orthorhombic Ca3H2Pb (Cmcm) by BEEF-vdW → calculated bandgap 0.15 eV
R-Nb2O5 by HSE03 → calculated bandgap 3.60 eV; vs measured: Nb2O5 (amorphous): band gap 3.4 eV
Cd5STe4 (I4/m) by OFR2 → calculated bandgap 0.00 eV
CaCoNiSi2 (I-4m2), (100) surface, 3.9 Å film by DFT-HSE06 → calculated bandgap 0.00 eV
orthorhombic Cu2SeSiTe2 (Cmc21) by DFT-PBEsol → calculated bandgap 0.28 eV
monoclinic Br3Cl2Cs2GeI (Cm) by DFT-HSE06 → calculated bandgap 1.89 eV
monoclinic Ge2O6V (001) surface (C2/c), 7.8 Å film by DFT-PBEsol (remark: doubtful: the gap is so narrow that the bands may be crossed or inverted) → calculated bandgap 0.07 eV
orthorhombic Co2CuPt2 (010) surface (Imm2), 5.4 Å film by HISS → calculated bandgap 0.00 eV